First-principles data

formula; space group; method; magnetic moment per atom [μB per atom]
ScZr3Fe8; R3m; r2SCAN; 1.17